First-principles data

[DFT-r2SCAN] Lu3Rh9Sn3Si2 [P-62m]: density of states at the Fermi energy including spin-orbit interaction = 0.20 per eV per atom
[r2SCAN+rVV10] Cs3Ag2I7 [I4/mmm]: density of states at the Fermi energy including spin-orbit interaction = 0.26 per eV per atom
[DFT-r2SCAN] Y4Rh3Ir [P4/mmm]: density of states at the Fermi energy including spin-orbit interaction = 0.35 per eV per atom, cohesive energy with SOC = 5.68 eV per atom
[DFT-r2SCAN] PuAgSn [P63/mmc]: density of states at the Fermi energy including spin-orbit interaction = 0.96 per eV per atom